Calculated properties

Compound, Symmetry, Case, Method, Remark, Result
amorphous ternary oxide containing indium and zinc in a mole ratio of 2 to 1, -, "O atom (bonded to 1 In and 3 Zn at 1.95 to 2.19 Å), non-defective cell, melt-quench realization 4", LAK on r2SCAN geometries, such values missed their lab check; a learned potential made the glass, quadrupole coupling C_Q of ¹⁷O 3.14 MHz
WH3Br2 + SiH4 → WH4Br + SiH3Br (gas-phase ligand exchange), -, -, CCSD(T)//ωB97X-D3(BJ), "not checked against measurements; the saddle lies below the separated products; strong spin-orbit coupling is left out; its basis overbinds saddles with such heavy atoms, so the barrier is probably too low", "activation enthalpy at 298 K (from separated reactants, doublet path) 58.6 kJ/mol"
W2C, P-31m, "diffusion of interstitial Cl, highest TS for 2D diffusion in the (001) plane, Cl coordination: 6 W + 5 C", r²SCAN, -, shortest Cl-W distance 2.38 Å; shortest Cl-C distance 2.56 Å; distance of Cl from the nearest ideal W site 2.11 Å; length of Cl's hop 2.13 Å
wurtzite AlN, -, "Ge–C complex (Ge_{Al}–C_{N}), charge -1, spin 1/2, about Cs symmetry, nucleus: N with 3 Al at 1.85 to 1.87 Å and 1 Ge at 2.02 Å, 2.02 Å from the atom with the most spin, mean of 2 alike", DD-PBE0 on HSE06 geometries, this charge is never the stable one, isotropic ¹⁴N hyperfine coupling a 70.3 MHz; axial ¹⁴N hyperfine coupling b (A∥ = a + 2b) 6.12 MHz; quadrupole coupling eQVzz/h of ¹⁴N 1.19 MHz; net spin on the atom (in its Voronoi cell) 0.142 electrons
zinc-blende SiGe, F-43m, "Cu on Si's site, an ordered alloy, net spin 0 μB at charge -1 and 1 μB at charge -2", HISS, the spin is unsure; such values missed their lab check, emission width at 0 K (electron capture at charge -1) 0.09 eV; emission width at 0 K (hole capture at charge -2) 0.09 eV
"short-circuited Rh/o-Hf0.5Zr0.5O2/Rh heterostructure (polar Pca2_1 phase, all layers (111)-oriented)", -, "6 cation planes thick, ordered alloy, fcc Rh strained to fit the film, abrupt single-domain model, polarization counted from cubic fluorite, with 1/2 F added for each outermost cation at its top interface, polarized toward the top interface", PBEsol with a finer k-mesh on r2SCAN+rVV10 geometries, not checked against measurements; the film became distorted at an interface; includes any change in the interface's reconstruction, "energy change from the stoichiometric interface (relative to F2 at 0 K, uncorrected) -3.00 eV per F added"
alpha-Al2O3, R-3c, "Cu incorporated on the Al sublattice (Cu_{Al}), N↑ − N↓ equivalent to 1 μB at q = +1 and 2 μB at q = 0", DD-r2SCAN, "such barriers missed their lab check, and real ones can be far lower", classical capture barrier from the configuration-coordinate curves (hole capture at charge 0) 0.00 eV; Marcus capture barrier (hole capture at charge 0) 0.02 eV
Ge-Ge bond oxidation by aqueous H2O2 in wet etching of germanium (modeled as a Ge(OH)F2-GeH3 cluster), -, "with 3 more explicit water molecules and 1 mol dm⁻³ etchant, oxidation in more than one step, not the most favourable route found", LC-ωPBE-D3(BJ)/SMD//B3LYP-D4, this method missed its lab check; ωB97M-V's barriers for Ge and SiGe are far above those from measured etch rates, Gibbs energy barrier at 25 °C (largest rise from the reactants or any minimum reached first) 138.9 kJ/mol
the aqueous cleavage of the In-O bond of In(OH)2(H2O)-OSi(OH)3 (a cluster model of a silicate of In) by HF2⁻, -, "3 further explicit waters, etchant at 1 mol/L, an alternative to the lowest path found, a path on which the metal first binds the new group", ωB97M-V/C-PCM//B3LYP-D4, "this method missed its lab check; the metal has fewer neighbors than in many solids, so may react far more easily than its film; the metal may hold too few waters; ωB97M-V's barriers on metals are below measured ones; forms with a further bridge, which can be much lower, were left out", Gibbs energy barrier at 25 °C (largest rise from the reactants or any minimum reached first) 34.0 kJ/mol
amorphous ternary oxide containing indium and zinc in a mole ratio of 1 to 5, -, "O atom (bonded to 4 Zn at 1.90 to 2.07 Å), non-defective cell, melt-quench realization 3", LAK on r2SCAN geometries, such values missed their lab check; a learned potential made the glass, quadrupole coupling C_Q of ¹⁷O 1.45 MHz
[Ag(C3H4N2)2]⁺ dissolved in water, -, "linear, singlet, ligand bound by 2 ring N, protonated at ring N ×2; ligand, in any protonation state: pyrazole", B3LYP-D4/C-PCM with no outer waters, -, N-H bond length of the most positive H 1.018 Å; zero-point energy 383.0 kJ/mol; coordination number of Ag 2
diamond cubic Si, -, "Ga–Al complex (Ga_{Si}–Al_{Si}), N↑ − N↓ equivalent to 0 μB at q = 0 and 1 μB at q = -1", DD-r2SCAN, -, transition level above valence band (0/-1) 0.40 eV; transition level below conduction band (0/-1) 0.75 eV
cell of 16 CaO formula units in the NaCl structure with 2 Zn substituting for Ca, -, "one quasi-random cell, stress-free, space group Fmmm, pseudocubic axes a ≤ b ≤ c, single domain at 0 K and fixed strain", LDA, the same calculation in r2SCAN+rVV10 missed its lab check; functionals disagree on whether it's polar, mean static permittivity 48.1; static permittivity along a 54.6; static permittivity along b 54.6; static permittivity along c 35.2
α-quartz SiO2, P3221, "Hg on Si's site, charge +1, spin 3/2, about C1 symmetry", PBEsol on HSE06 geometries, "a lower, rearranged state exists; the ground state is unsure", net spin on all the Hg atoms 0.15 electrons; net spin on all the O atoms 2.86 electrons; net spin on all the Si atoms -0.01 electrons
gaseous NbF2Cl3, -, name: trichlorodifluoroniobium, G0W0@ωB97X-D3(BJ)//ωB97X-D3(BJ), not checked against measurements, "binding energy of occupied level 1 (counted from the highest, with levels of like energy grouped) 12.6 eV; binding energy of occupied level 2 (counted from the highest, with levels of like energy grouped) 12.7 eV; binding energy of occupied level 3 (counted from the highest, with levels of like energy grouped) 12.9 eV; binding energy of occupied level 4 (counted from the highest, with levels of like energy grouped) 14.5 eV; binding energy of occupied level 5 (counted from the highest, with levels of like energy grouped) 14.6 eV; binding energy of occupied level 6 (counted from the highest, with levels of like energy grouped) 15.1 eV"
added bromine atom in amorphous TiSi, -, "in one cell, at the most stable site, with nearby atoms Ti 2.53, Ti 2.56, Ti 2.56, Ti 2.62, Ti 2.70, Ti 2.71, Ti 3.23 Å away, without zero-point energy", r²SCAN, "not checked against measurements; a site's energy may be too low, if the glass itself settled; a most stable site has a host atom moved to another place, and a lower one may have been missed; a learned potential made the glass", "solution energy at the most stable site (per atom, from Br2 gas) 0.24 eV"
Si diffusion along the coincidence interface of W(001) with TiN(001), -, "8:9 coincidence cell, rotation angle 45°, TiN strained by -0.2% and -0.2%", r²SCAN, this method missed its lab check; an idealized interface, energy of the substitutional Si above the most stable state of Si there 0.09 eV; energy of the pair of substitutional Si and a vacancy on W sites above the most stable state of Si there 0.75 eV; energy of the Si interstitial or interstitialcy above the most stable state of Si there 0.00 eV
"hydroxylated m-HfO2(-111) surface (OH coverage: 2.3 nm⁻² terminal, 2.3 nm⁻² bridging)", -, "those unreacted O-H bonds that were held in place (3 per cell) around the step O-H* + MoOCl4 → O-MoOCl3* + HCl, cell covering 1.3 square nanometres", finite-field PBEsol, "not checked against measurements; other bonds also changed, which the equation doesn't show; each bond is taken as a local mode", "summed infrared intensity of their stretches (before the step, field normal to the surface) 62 km/mol"
"adsorbed SiHCl2 on tetragonal MoSi2(112) (Si termination, 14.5 F/nm² preadsorbed)", -, 1.24 nm² of surface per periodic cell, rev-vdW-DF2, "the surface itself rearranges; the layer rearranges into a higher form than its reference, and a lower one may exist; an adsorbed state may be short-lived; the layer has a lower arrangement that the search missed; may include a further rebuilding of the surface", net Bader charge on the adsorbate 0.15 e; work function change on adsorption -0.34 eV; highest harmonic wavenumber of the adsorbate 2169 cm-1
Ni2Si, Pnma, "added Ge atom, Si-site kick-out, with the displaced Si kept in the cell", r²SCAN, -, Bader charge of Ge 0.21 e; magnetic moment of Ge 0 μB; relaxation volume 21.0 Å³; shortest Ge-Ni distance 2.32 Å; shortest Ge-Si distance 2.73 Å
gas-phase dissociative electron attachment e⁻ + LaCl3(PMe3) → LaCl2(PMe3)⁻ + Cl, -, -, B2GP-PLYP-D3(BJ)//ωB97X-D3(BJ), not checked against measurements; a ground state's spin is unsure, thermochemical threshold energy at 0 K 5.02 eV
a-In–Ga–Zn–O with cation ratio In:Ga:Zn = 10:1:1, -, "O atom (bonded to 4 In at 2.10 to 2.45 Å), non-defective cell, melt-quench realization 6", r2SCAN with semicore states, such values missed their lab check; a learned potential made the glass, quadrupole coupling C_Q of ¹⁷O 2.47 MHz
Ta, Im-3m, "interstitial C at the ⟨100⟩ edge dislocation, slip vector ⟨100⟩ on (011), line sense along ⟨011⟩, one defect per 9.3 Å of dislocation length", GGA-PBEsol, -, distance from C to its nearest atom (in the bulk) 2.05 Å; Löwdin charge of C (in the bulk) -0.66 e
an extra W atom in hydrogenated amorphous silicon carbide (SiC:H) with 42% H, -, "charge 0, mean over cells' lowest sites", DD-PBE0 on r2SCAN geometries, not checked against measurements; the glass is a bond-switching model, solution energy (against a free W atom) -4.40 eV
reaction Sc(cyclo[CCHCHCHCH])CpCl* → ScCpCl* + cyclo[CCHCHCHCH]* on Sc/Si-terminated ScSi(010) (axes c < a < b), -, -, optB88-vdW//rev-vdW-DF2, the same calculation in rev-vdW-DF2 missed its lab check; the saddle has no imaginary mode on a rigid slab; DFT didn't follow the whole path, activation barrier from the adsorbed reactant 1.18 eV
rock-salt MgO, -, "B–B complex (B_{Mg}–B_{Mg}), charge -1, C2v symmetry, local vibrational mode: the 4th highest of 5, shared by the defect's B and B", r²SCAN, "its lab check passed, but had no case like this", harmonic wavenumber 829 cm-1; harmonic wavenumber (¹⁰B in place of ¹¹B at both of the defect's B) 855 cm-1
hydrolysis of the Si-Si bond in Si(SiH3)(OH)2-SiH3 (a cluster model of silicon) in aqueous solution, -, "1 extra explicit H2O, pure water, associative mechanism", r2SCAN-D4/SMD//B3LYP-D4, this method missed its lab check, "Gibbs energy of the reactant complex relative to the separated reactants (25 °C) 7.4 kJ/mol; Gibbs energy of the first transition state relative to the separated reactants (Si-O forms and 2 H transfers, 25 °C) 99.2 kJ/mol; Gibbs energy of the intermediate relative to the separated reactants (adduct, 25 °C) 95.5 kJ/mol; Gibbs energy of the second transition state relative to the separated reactants (Si-Si breaks and H transfer, 25 °C) 106.7 kJ/mol; Gibbs energy of the product complex relative to the separated reactants (25 °C) -93.7 kJ/mol"
ferroelectric Pca2_1 HfO2(001) film sandwiched between Ti-terminated TiN(111) electrodes under short-circuit conditions, -, "8 cation planes thick, rock-salt TiN strained to fit the film, abrupt single-domain model, polarization counted from cubic fluorite, with 1/2 O removed and 1/2 F added for each outermost cation at its top interface, polarized toward the top interface", RPBE on r2SCAN+rVV10 geometries, the same calculation in HSE06 missed its lab check, electron barrier (interface that the polarization points away from) 1.02 eV; electron barrier (interface that the polarization points toward) 0.92 eV; hole barrier (interface that the polarization points away from) 3.53 eV; hole barrier (interface that the polarization points toward) 3.64 eV
aqueous etch step in which HF2⁻ breaks the Si-O bond of the Si(CH2Cl)(CH3)2-OSiH3 cluster (a model for a silylated oxide or low-k layer), -, "extra explicit waters: 3, etchant: 1 M, mechanism: associative", ωB97M-V/SMD//B3LYP-D4, this method missed its lab check, "Gibbs energy barrier at 25 °C (largest rise from the reactants or any minimum reached first) 75.4 kJ/mol; log10 of the Eyring rate per bond in s⁻¹ (25 °C, 1 mol/L of etchant) -0.4; log10 of the second-order Eyring rate constant per bond in L mol⁻¹ s⁻¹ (25 °C, dilute limit) -0.4"
Ta on the Si site at the (114)[1-10] symmetric tilt grain boundary in C11b WSi2, -, 0.82 nm² per solute atom, GGA-PBEsol, not checked against measurements; the fracture surfaces are metastable, Rice-Wang change in the work of separation per solute atom (negative if embrittling) (solute left where the cleavage finds it) 0.10 eV
Bi_i in amorphous MoN, -, "relaxed from the largest voids, site-averaged", r²SCAN, a learned potential made the glass, Bader charge of Bi (at the easiest hop's saddle) 0.43 e; Bader volume of Bi (at the easiest hop's saddle) 22.5 Å³; magnetic moment of Bi (at the easiest hop's saddle) 0 μB; distance from Bi to its nearest atom (at the easiest hop's saddle) 2.44 Å
reaction Ti(CH3CH(CH3)O)4* → Ti(CH3CH(CH3)O)3(CH3C(CH3)O)* + H* on Si-terminated C54-TiSi2(111) precovered with 4.4 I per nm², -, 1.82 nm² of surface per periodic cell, RPBE//rev-vdW-DF2, it binds differently on the clean surface, "energy of the transition state less that on the clean surface, both relative to the gas 0.79 eV"